Calculated properties

PBEsol run on GaScN2 in P3m1, on the lattice of GaAlN2 finished: electron effective mass = 0.27 mₑ
LDA run on Al3P2As in P3m1 finished: electron effective mass = 0.32 mₑ
SCAN run on Pb5STe4 in I4/mmm, at 2 GPa finished: electron effective mass = 0.19 mₑ
r²SCAN+rVV10 run on InGaS2 in P6_3mc finished: electron effective mass = 0.19 mₑ
PBEsol run on Pb2SnTiO6 in P4/mmm (remark: doubtful) finished: electron effective mass = 0.70 mₑ
GLLB-SC run on Ge4SSe2Te in Pm, +4.5% uniaxial strain along [010] finished: electron effective mass = 0.23 mₑ
LDA run on SrAl2HfO6 in Imm2 finished: electron effective mass = 1.16 mₑ
PBEsol run on KBaI2Br in P4/mmm finished: electron effective mass = 0.43 mₑ
LDA run on TlI, sheet, +2% biaxial strain in its plane finished: electron effective mass = 0.22 mₑ
GFN1-xTB (tight binding) run on W2S3Se in P3m1, +1% uniaxial strain along [11-20] finished: electron effective mass = 0.59 mₑ
PBEsol run on SnPbSi2O8 in Imm2 finished: electron effective mass = 0.22 mₑ
LDA run on MgCd2Zn3O6 in P3m1, +2% biaxial strain in the (0001) plane, other dimensions held (remark: doubtful: the gap is so narrow that the bands may be inverted) finished: electron effective mass = 0.11 mₑ
GFN1-xTB (tight binding) run on Ge2Si3 in C2/m, +2% biaxial strain in the (001) plane (remark: doubtful: the gap is so narrow that the bands may be inverted) finished: electron effective mass = 0.29 mₑ
WC run on Sc5InN6 in P2/m, +2.4% biaxial strain in the (001) plane, other dimensions held finished: electron effective mass = 0.27 mₑ
PBEsol run on sillimanite (Al2SiO5) in Pnma, -1% uniaxial strain along [001] finished: electron effective mass = 0.42 mₑ
PW91 run on GaB2As3 in Imm2, -0.5% biaxial strain in the (001) plane finished: electron effective mass = 0.32 mₑ